Sc3BC3 (No. 123), point defect V(Sc)^× (6-fold site), 28-atom supercell, elemental reference states; HSE06 (remark: doubtful: it includes the strain energy of another functional's geometry); defect formation energy: 8.07 eV
SrInClBr2 (No. 11); r2SCAN; electron effective mass m*: 0.98 m_e